We ran r2SCAN meta-GGA on ZB ZnO containing 41.7% beryllium (cation basis) (fully relaxed, single Zn28Be20O48 SQS) (remark: not checked against measurements) and found that its lattice constant a is 4.231 Å.

When the reaction of SiCl(OH)2-Cl with F⁻ in water that breaks the Si–Cl bond (microsolvated by 3 extra waters, 1 mol/L etchant, associative route) is calculated with PBE0-D3(BJ)/SMD//B3LYP-D4 (remark: this method missed its lab check; the change with temperature is unreliable), the log10 of the Eyring rate per bond in s⁻¹ (80 °C, 1 mol/L of etchant) is 6.1.

We ran r2SCAN meta-GGA on Al (Fm-3m) (in tension along [221], other stresses relaxed) and found that its transverse strain (along [1-10], at 15% tensile strain) is -2.5 %.

We ran HSE06 hybrid DFT on wurtzite Al0.75Sc0.25N with P on 2.08% of the anion sites (stress-free, one quasi-random Al36Sc12PN47 cell) (remark: not checked against measurements) and found that its lattice constant a is 3.241 Å and its lattice constant c is 5.002 Å.

We ran a collision-limit estimate on PBE0-D3(BJ) on the gas-phase reaction SiF4(NH2Me) → SiF4 + MeNH2 (remark: not checked against measurements; at the collision or kT/h limit) and found that its log10 of an upper bound on the high-pressure rate constant in s⁻¹ (300 °C) is 13.1.

We ran HSE06 ΔSCF on r²SCAN+rVV10 geometries on a C atom (bonded to H and 2 C, and to Si of the surface; one of 2 alike) of intact adsorbed aniline on bare Si(100), with buckled dimers (p(2×2)) (coverage 0.85 per nm²) and found that its core-level C 1s binding energy (from the vacuum level of the adsorbate-free surface, calibrated to one measured line) is 289.79 eV.

When WZ GaN(0001) between N-terminated WN(0001) plates with no voltage across them (8 cation layers thick, NiAs-type WN strained to match the film, abrupt interfaces, single domain) is calculated with HSE06 band edges on the r²SCAN+rVV10 line-up (remark: this method missed its lab check; an electrode reconstructed; in GaN, electron barriers came out too high and hole barriers too low), the electron barrier (interface that the polarization points away from) is 1.95 eV, the electron barrier (interface that the polarization points toward) is 2.03 eV, the hole barrier (interface that the polarization points away from) is 1.32 eV and the hole barrier (interface that the polarization points toward) is 1.24 eV.

We ran LAK with a full core hole on r²SCAN geometries on an O atom (neighbours Ga at 1.90 Å (which has 5 O), Zn at 1.98 Å (4 O), Zn at 2.05 Å (4 O), In at 2.19 Å (5 O)) in a-InGaZnO4 model prepared by cooling at 270 K/ps (quenched sample no. 1, free of defects, convolved with a 1 eV broadening function, energies calibrated on the observed peak of ZnO) (remark: such values missed their lab check; a learned potential made the glass) and found that its onset of the O K-edge absorption (where the cross-section reaches 0.25 Mb) is 532.16 eV, its centroid of the O K-edge absorption (over 528 to 548 eV) is 538.56 eV, its peak energy of the O K-edge absorption (1st of 3 peaks) is 534.5 eV, its peak energy of the O K-edge absorption (2nd of 3 peaks) is 536.5 eV and its peak energy of the O K-edge absorption (3rd of 3 peaks) is 539.4 eV.

We ran harmonic transition-state theory on r²SCAN+rVV10//rev-vdW-DF2 on Ti–ring bond cleavage in Ti(cyclo[CCHCHCHCH])Cl3* yielding TiCl3* and cyclo[CCHCHCHCH]* on an N/Ti-terminated TiN(100) slab (remark: the same calculation in rev-vdW-DF2 missed its lab check on barriers; close to its periodic image, so may depend on the cell's size) and found that its log10 of the forward rate constant in s⁻¹ (200 °C) is -11.2, its log10 of the forward rate constant in s⁻¹ (300 °C) is -7.0, its log10 of the forward rate constant in s⁻¹ (400 °C) is -4.0 and its log10 of the backward rate constant in s⁻¹ (300 °C, per site at unit coverages) is 5.8.

We ran harmonic transition-state theory on rev-vdW-DF2 on the reaction H2* → 2 H* on Si-terminated TiSi(210) (axes b < c < a) (remark: this method missed its lab check on barriers) and found that its log10 of the forward rate constant in s⁻¹ (200 °C) is 7.4, its log10 of the forward rate constant in s⁻¹ (300 °C) is 8.4, its log10 of the forward rate constant in s⁻¹ (400 °C) is 9.1, its log10 of the backward rate constant in s⁻¹ (300 °C, per site at unit coverages) is 7.6 and its log10 of the reaction probability per collision from the gas (300 °C) is -3.5.

We ran r2SCAN meta-GGA on F_O in a-In2O3 (in place of an O atom that had three In neighbors at 2.04, 2.05 and 2.10 Å, Fermi level at the bottom of the conduction band, with 1/2 F2 and 1/2 O2 as references) (remark: a learned potential made the glass; not checked against measurements; one site in one model; may include the glass's own relaxation; in a larger cell the conduction band may take its electrons; the ion has left its site, so it's more like an interstitial near a neutral vacancy) and found that its formation energy (charge -1) is -0.03 eV.

When the process H2O2 + GeHF2(SiH3) → H2O + GeF2(OH)(SiH3) in the aqueous phase (undissociated species, c = 1 mol/L, pure H2O as implicit solvent only) is calculated with PBE0-D3(BJ)/SMD//B3LYP-D4 (remark: checked against only a few measurements), the Gibbs energy of reaction at 25 °C is -377.0 kJ/mol.

We ran r2SCAN meta-GGA on the CsCl-type NiAl(110) / about 10 Å of melt-quenched TaN / CsCl-type NiAl(110) junction (small samples, N = 3, lowest-energy one taken, film stack named from the bottom layer upward, close-packed directions parallel) (remark: this method missed its lab check; a learned potential made the glass) and found that its rigid work of separation (at the weakest rigid cut) is 3.34 J/m², its relaxed work of separation (at the weakest rigid cut) is 2.17 J/m², its rigid work of separation (between the lower NiAl and the TaN) is 3.51 J/m² and its rigid work of separation (between the TaN and the upper NiAl) is 3.34 J/m².

We ran rev-vdW-DF2 on lone lead atom on a free-standing one-layer 1H-NbS2 membrane with one missing S atom in the top face (at the highest point of the minimum-energy path through the sheet) and found that its deformation energy of the sheet is 5.37 eV.

We ran HSE06 hybrid DFT on interstitial H near the interfaces of the Hf0.5Zr0.5O2/SiO2 stack on Si(001) (0.3 Å into the amorphous SiO2 from interface 4, the lower (001) face of Si against SiO2, bonded to 1 O at charge +1, bonded to 1 Si at charge -1, Fermi level at the VBM of Si, against H2 molecules) (remark: one site in one model; not checked against measurements) and found that its formation energy (charge +1) is 0.33 eV and its formation energy (charge 0) is 1.62 eV.

When a free pair of neutral antimony and tungsten atoms (ΔE = E_pair − ΣE_atom, lowest electronic state identified) is calculated with scalar-relativistic LDA (remark: not checked against measurements), the interaction energy (0.4 Å apart) is 8240.6 eV, the interaction energy (0.45 Å apart) is 5687.0 eV, the interaction energy (0.5 Å apart) is 4051.1 eV, the interaction energy (0.6 Å apart) is 2206.8 eV, the interaction energy (0.7 Å apart) is 1260.1 eV and the interaction energy (0.8 Å apart) is 740.0 eV.

When the second transition state in the aqueous cleavage of the Si-O bond of Si(OH)3-OSi(OH)3 (a cluster model of SiO2) by OH⁻ (2 further explicit waters, etchant at 1 mol/L, associative path; at this point: Si-O breaks) is calculated with B3LYP-D4/C-PCM, the Si-O distance (bond to the leaving group) is 2.222 Å and the magnitude of the imaginary frequency is 162 cm-1.

We ran B2GP-PLYP-D3(BJ)//ωB97X-D3(BJ) on gaseous Ni(O2CH)2⁺ (doublet, cation of: bis(formato)nickel) (remark: spin-contaminated) and found that its electronic energy of the quartet relative to the doublet is 0.68 eV.

We ran ωB97M-V/SMD//B3LYP-D4 on the breaking of the silicon-silicon bond in Si(SiH3)2(OH)-SiH3 (a molecular model of silicon) by HF under aqueous conditions (1 further explicit water, etchant at 1 mol/L, associative path) (remark: this method missed its lab check) and found that its Gibbs energy of the reactant complex relative to the separated reactants (25 °C) is 19.7 kJ/mol, its Gibbs energy of the first transition state relative to the separated reactants (Si-F forms and H transfer, 25 °C) is 95.4 kJ/mol, its Gibbs energy of the first intermediate relative to the separated reactants (adduct, 25 °C) is 61.8 kJ/mol, its Gibbs energy of the second intermediate relative to the separated reactants (with the bond broken and a new group on the center, 25 °C) is 125.1 kJ/mol, its Gibbs energy of the third transition state relative to the separated reactants (H transfer, 25 °C) is 137.1 kJ/mol and its Gibbs energy of the product complex relative to the separated reactants (25 °C) is -90.5 kJ/mol.

When Ni at the Σ5 (001) twist grain boundary in fcc Rh (one solute atom per 0.72 nm²) is calculated with RPBE (remark: the same calculation in r2SCAN missed its lab check), the segregation energy from a substitutional site in bulk Rh (negative if bound) (most stable site) is -0.15 eV.

When the gas-phase ion-pair formation e⁻ + TaCl4(OAc) → TaCl3(OAc)⁺ + Cl⁻ + e⁻ is calculated with ωB97M-V//ωB97X-D3(BJ) (remark: not checked against measurements), the thermochemical threshold energy at 0 K is 7.01 eV.

When C on Sb's site in free-standing monolayer antimonene (buckled honeycomb) is calculated with HSE06 hybrid DFT (remark: such sites, shapes and spins missed their lab check), the net spin moment (charge -1) is 0.0 μB, the distance from the C atom to its nearest neighbour, Sb (charge -1) is 2.12 Å and the Bader charge of the C atom (charge -1) is -1.41 e.

We ran r²SCAN with a full core hole on an O atom (neighbours Ga at 1.85 Å (which has 4 O), In at 2.11 Å (5 O), In at 2.13 Å (6 O)) in amorphous mixed oxide of indium, gallium and zinc in the atomic proportions 3:1:2 (quenched sample no. 4, free of defects, convolved with a 1 eV broadening function, energies calibrated on the observed peak of ZnO) (remark: not checked against measurements; a learned potential made the glass) and found that its peak cross-section of the O K-edge absorption (1st of 2 peaks) is 0.78 Mb and its peak cross-section of the O K-edge absorption (2nd of 2 peaks) is 1.29 Mb.

When [Co(S2O3)(H2O)5](aq) (octahedral, quartet, ligand bound by 1 S; ligand, in any protonation state: thiosulfate) is calculated with B3LYP-D4/C-PCM with no outer waters, the O-H bond length of the most positive H is 0.971 Å, the zero-point energy is 363.7 kJ/mol and the coordination number of Co is 6.

When the gas-phase dissociative electron attachment e⁻ + AlH(nPr) → AlH⁻ + nPr is calculated with CCSD(T)//ωB97X-D3(BJ) (remark: not checked against measurements), the thermochemical threshold energy at 0 K is 1.51 eV.

When the gas-phase reaction Zr(NMe2)3(O2CH) → Zr(NMe2)3 + O2CH is calculated with ωB97M-V//PBE0-D3(BJ) (remark: not checked against measurements; the functionals disagree widely), the bond dissociation enthalpy at 298 K is 558.0 kJ/mol, the Gibbs energy of reaction at 298 K and 1 bar is 506 kJ/mol, the Gibbs energy of reaction at 500 K and 1 bar is 469 kJ/mol and the Gibbs energy of reaction at 700 K and 1 bar is 432 kJ/mol.

We ran RPBE//rev-vdW-DF2 on a single C atom adsorbed on Si-terminated C54 TiSi2(111) at a precoverage of 13.2 Si nm⁻² (surface cell area 1.36 nm²) (remark: the same calculation in rev-vdW-DF2 missed its lab check on clean surfaces; the surface itself rearranges; the search may have missed a lower arrangement of the layer) and found that its change in adsorption energy from the clean surface (positive if weaker) is -0.03 eV.

We ran HSE06 ΔSCF on an N atom (bonded to 1 H at 1.01 Å and 2 Si at 1.69 to 1.71 Å; 0.3 Å into the amorphous SiO2 from the interface) in a stack of nitrided SiO2 on Si0.75Ge0.25(110) strained to Si (remark: atoms' shifts narrowly missed their lab check; one small model of the interface) and found that its core-level N 1s binding energy (from the valence band maximum of Si0.75Ge0.25, calibrated to one measured line) is 397.08 eV.

We ran rev-vdW-DF2 on the reaction CoH(PF3)4(g) + 1/2 Si2Cl6(g) + H2(g) → CoSi(s) + 4 PF3(g) + 3 HCl(g) (remark: this method missed its lab check, putting depositions too far uphill) and found that its electronic reaction energy is 3.07 eV, its reaction free energy with each gas at 1 bar (200 °C) is -0.56 eV, its reaction free energy with each gas at 1 bar (300 °C) is -1.25 eV and its reaction free energy with each gas at 1 bar (400 °C) is -1.93 eV.

When the etch step CHF3(g) → CHF2 (on 1 Cu) + F (on 3 Cu) (CHF3 breaking its C-F bond) on bare copper (100) facet (1.01 nm² surface cell) is calculated with r²SCAN+rVV10 (remark: not checked against measurements), the adsorption energy before reaction (negative if bound) is -0.24 eV and the reaction energy (from the separated reactants to the product) is -0.30 eV.

We ran DD-RSH-CAM on interstitial tungsten (W_i) in boron carbide (#8) (remark: a lower state may be missing; spin-orbit coupling matters here, and is left out; less sure for a partly filled d or f shell; this method missed its lab check) and found that its transition level above valence band (0/-1) is 2.74 eV, its transition level below conduction band (0/-1) is 1.27 eV, its transition level above valence band (-1/-2) is 3.22 eV and its transition level below conduction band (-1/-2) is 0.80 eV.

We ran r²SCAN + transition-state theory with r²SCAN vibrations on the Zr adatom on Al-terminated L12 Al3Zr(110) (ideal cut, lowest-energy termination) (remark: this method missed its lab check on pure metals' adatoms; uses lower magnetic states in which it wasn't relaxed) and found that its log10 of the defect's own diffusion coefficient in cm²/s at 300 °C (along [001]) is -12.0, its log10 of the surface mass-transport diffusivity δD in cm³/s at 100 °C (along [001], stoichiometric crystal) is -39.7, its log10 of the surface mass-transport diffusivity δD in cm³/s at 300 °C (along [001], stoichiometric crystal) is -29.0 and its log10 of the surface mass-transport diffusivity δD in cm³/s at 400 °C (along [001], stoichiometric crystal) is -26.0.